Calculations on gallium mononitride (GaN) with PBE0@PBE yield a calculated Eg of 3.85 eV. Experimentally, it has a band gap of 3.39 eV (2H, direct).